Computed values

Q: What does DFT-r2SCAN give for orthorhombic intermetallic LaAg₄Zn [Cmmm, no. 65]?
A: The E_form is -0.21 eV atom⁻¹.

Q: What does PET-OMat-S (machine-learned potential) give for orthorhombic scandium cobalt iridium boride (ScCoIr₂B₂) [Cccm, no. 66]?
A: The E_form is -0.60 eV atom⁻¹.

Q: What does MACE-MPA-0 (machine-learned potential) give for tetragonal cadmium mercury beryllium telluride (CdHg₂BeTe₄) [I4̄, no. 82]?
A: The E_form is -0.29 eV atom⁻¹.

Task: estimate the DFT-PBEsol result for orthorhombic strontium calcium ruthenium phosphide (SrCaRu₄P₄) [Cmmm, no. 65].
Answer: E_form -0.95 eV atom⁻¹

Q: What does DFT (LDA) give for hexagonal intermetallic TaAu₃ [P6̄m2, no. 187] (remark: doubtful: it includes the strain energy of another functional's geometry)?
A: The E_form is -0.01 eV atom⁻¹.

Task: estimate the PBEsol+D3(BJ) result for Au2ZnGeTe4 [I-4] (remark: doubtful: it includes the strain energy of another functional's geometry).
Answer: E_form 0.00 eV atom⁻¹

Task: estimate the DFT-r2SCAN result for monoclinic NaC₂Se₂ [C2/m, no. 12].
Answer: E_form 0.03 eV atom⁻¹

Task: estimate the vdW-DF-cx result for KCuAgBiCl6 [R3] (remark: doubtful: it relaxed to a cell whose proportions differ from the given one's by over 8%).
Answer: E_form -1.11 eV atom⁻¹

Task: estimate the DFT-HSE06 result for NiSnSb [R-3m] (remark: doubtful: it includes the strain energy of another functional's geometry).
Answer: E_form -0.12 eV atom⁻¹

Q: What does PET-OMat-S (machine-learned potential) give for tetragonal intermetallic Ta₃Sc₂Zn [P4/mmm, no. 123]?
A: The E_form is 0.15 eV atom⁻¹.

Task: estimate the DFT (LDA) result for monoclinic sodium antimony disulfide [C2/c, no. 15].
Answer: E_form -0.79 eV atom⁻¹

Task: estimate the r2SCAN+D4 result for tetragonal KAg₂PS₄ [I4̄2m, no. 121].
Answer: E_form -0.65 eV atom⁻¹